Computed values

At the PBE level, a freestanding sheet of Al2Ga4Se5S (remark: doubtful) shows a valence band maximum below the vacuum level of 5.98 eV.
At the HSE06@PBE level, a (010) slab of Hg2ZnTe3 (t_film ≈ 13 Å, surface ∥ parent {110}_cubic) shows a valence band maximum below the vacuum level of 5.22 eV.
At the LDA level, a freestanding sheet of WMoTe4 (space group Pmma) (1-layer) shows a valence band maximum below the vacuum level of 5.00 eV.
At the PBEsol level, the (100) surface of polar orthorhombic HfO2 (space group Pca2_1) (5.2 Å thick film) shows a valence band maximum below the vacuum level of 7.42 eV.
At the r2SCAN level, the (100) surface of TiCrO4 (space group Pmn2_1) (4.4 Å thick film) shows a valence band maximum below the vacuum level of 5.39 eV.
At the r2SCAN level, the (010) surface of In2AlAs2Sb (space group Imm2) (8.6 Å film) shows a valence band maximum below the vacuum level of 4.89 eV.
According to LDA+SOC, a freestanding sheet of MoSeTe (space group P6_3mc) (3 layers thick) (remark: doubtful) has a valence band maximum below the vacuum level of 3.89 eV.
According to LDA, the (111) surface of Tl2SnCl6 (space group Fm-3m) (11.9 Å thick film) has a valence band maximum below the vacuum level of 7.37 eV.
According to r2SCAN, the (100) surface of AlB2N2P (space group Imm2) (8.0 Å film) has a valence band maximum below the vacuum level of 4.25 eV.
At the r2SCAN level, the (11-20) surface of KAsF6 (space group R-3) (3.7 Å thick film) shows a valence band maximum below the vacuum level of 9.89 eV.
At the HSE03 level, the (110) surface of TiS2 (space group I-42d) (5.7 Å thick film) shows a valence band maximum below the vacuum level of 6.86 eV.
At the HSE06@PBE level, a freestanding sheet of WMoS3Se (space group Cm) (3 layers thick) (remark: doubtful) shows a valence band maximum below the vacuum level of 5.82 eV.
At the PBE+D3 level, the (100) surface of PbSnOF2 (space group Pmmn) (15.9 Å thick film) shows a valence band maximum below the vacuum level of 5.93 eV.
At the PBE level, a (001) slab of CaBr2 (~11 Å thick, outermost Ca replaced by Sn) shows a valence band maximum below the vacuum level of 6.21 eV.
At the PBE level, the (11-20) surface of Zn2SSe (space group P3m1) (4.0 Å thick film) shows a valence band maximum below the vacuum level of 6.03 eV.
At the r2SCAN level, the (001) surface of AgTcO4 (space group I4_1/a) (11.1 Å thick film) shows a valence band maximum below the vacuum level of 6.97 eV.
At the PBEsol level, the (001) surface of Ba2HfO4 (space group I4/mmm) (6.8 Å film) shows a valence band maximum below the vacuum level of 3.65 eV.
At the r2SCAN level, the (010) surface of BaZnF4 (space group Cmc2_1) (7.3 Å thick film) shows a valence band maximum below the vacuum level of 7.63 eV.
According to LDA, the (100) surface of AgLiS (space group Cmcm) (9.0 Å thick film) has a valence band maximum below the vacuum level of 5.40 eV.
At the PBE level, the (001) surface of α-Sn (space group Fd-3m) (slab thickness 6.6 Å, H-passivated) shows a valence band maximum below the vacuum level of 5.07 eV.
At the HSE06@PBE level, the (110) surface of Li2GeO3 (space group Cmc2_1) (14.3 Å thick film) shows a valence band maximum below the vacuum level of 7.37 eV.
According to revPBE, a freestanding sheet of SnPtSe2S2 has a valence band maximum below the vacuum level of 5.32 eV.
At the PBE level, the (010) surface of Cu2GeSe3 (space group Cc) (17.9 Å film) shows a valence band maximum below the vacuum level of 4.78 eV.
In the lab, SnO (P4/nmm) shows an ionisation energy of 4.65 eV (film, p-type, measured in air, photoelectron spectroscopy in air). At the HSE06@PBE level, a freestanding sheet of SnO (space group Pmn2_1) (2 layers thick) shows a valence band maximum below the vacuum level of 5.82 eV.